| formula | space group | theory | result |
|---|---|---|---|
| Ti3Pt4Cu | Pmma, #51 | r2SCAN | field gradient Vzz (Cu) -1.78 ×10²¹ V/m²; field gradient's asymmetry (Cu) 0.11; quadrupole coupling size (Cu) 9.48 MHz; highest NQR line (Cu) 4.75 MHz |
| CsTlMoBr6 | P-31c, #163 | r²SCAN+U+rVV10 | field gradient Vzz (Cs) -4.87 ×10²¹ V/m²; field gradient's asymmetry (Cs) 0.00; quadrupole coupling size (Cs) 0.404 MHz; highest NQR line (Cs) 0.087 MHz; field gradient Vzz (Tl) 6.39 ×10²¹ V/m²; field gradient's asymmetry (Tl) 0.00 |